Calculated properties

1. barium manganese trioxide [#186]: LDA+U (remark: not the ground state; doubtful: it includes the strain energy of another functional's geometry) energy per atom referenced to the P63cm structure 1.100 meV per atom